First-principles data

Calculations on ordered Sc₀.₅Ga₀.₅YN₂ (R3̄m) with r2SCAN+D3(BJ)-ATM (remark: doubtful: it includes the strain energy of another functional's geometry) yield a formation energy from the elements of -1.5 eV atom⁻¹. Calculations on a 2D form of SnSSe (2L, θ = 180°, S atop Se) with PBE+D3(BJ) yield an interlayer binding energy Eb of the two sheets of 0.192 J m-2. Calculations on Ti2SeS (Pmc21) (1 + 1 superlattice) with DFT (PBE) (remark: doubtful: the average over energy may be far from the value at the Fermi level itself, and can even change the other way) yield a density of electronic states g(E) within roughly 0.4 eV on either side of the Fermi level of 0.598 states/eV per atom. With DFT (PBEsol), we obtain for CoNiGeSi (Pmm2) a formation energy from the elements of -0.4 eV atom⁻¹. Calculations on ordered CuAl₀.₅In₀.₅O₂ (P3m1) (superlattice with 1/1 periodicity) with DFT (PBE) yield an atomic volume of 12 Å^3/atom. With PW91, we obtain for a 2D form of WSe₂ (180°-twisted bilayer, Se-on-Se stacking) an ionization potential of 5.1 eV. With PET-MAD-S 1.6 (machine-learned potential), we obtain for Zn2TeSe (P3m1) a Hill shear modulus of 25.95 GPa, an isotropic Young's modulus in the Voigt–Reuss–Hill (VRH) scheme of 66.85 GPa, a c11 of 88.07 GPa, a c12 of 36.36 GPa, a c13 of 29.49 GPa and a c33 of 106.8 GPa. With MACE-MPA-0 (machine-learned potential), we obtain for MgScAu₆ (P3̄m1) (superlattice with 2/2 periodicity) a Hill shear modulus of 29.83 GPa, an isotropic Young's modulus in the Voigt–Reuss–Hill (VRH) scheme of 82.02 GPa, a Poisson's ratio (Hill) of 0.375, a longitudinal wave velocity of the polycrystalline aggregate of 3.228 km s⁻¹, a transverse acoustic velocity vT in polycrystalline form of 1.446 km s⁻¹ and a Debye temperature (elastic) of 184.6 K.